Simulation summary

La5NiTe2 (Pbam) by r2SCAN+rVV10 -> density of states at the Fermi energy including spin-orbit interaction 0.98 per eV per atom
BiSn4TeSe2 (P2/m) by r2SCAN+rVV10 -> density of states at the Fermi energy including spin-orbit interaction 0.43 per eV per atom
Hf3Mn2Au (P4/mmm) by DFT-r2SCAN -> density of states at the Fermi energy including spin-orbit interaction 0.99 per eV per atom
Sc4AlC2Sb (P-6m2) by DFT-r2SCAN -> density of states at the Fermi energy including spin-orbit interaction 0.27 per eV per atom
CdSnAs2 (P-4m2) by r2SCAN+rVV10 -> density of states at the Fermi energy including spin-orbit interaction 0.009 per eV per atom
Ba2Pd6GaSn (C2/m) by DFT-r2SCAN -> density of states at the Fermi energy including spin-orbit interaction 0.35 per eV per atom
BaAu2Si2 (I4/mmm) by DFT-r2SCAN -> density of states at the Fermi energy including spin-orbit interaction 0.37 per eV per atom
Ta5Mo3 (C2/m) by DFT-r2SCAN -> density of states at the Fermi energy including spin-orbit interaction 0.76 per eV per atom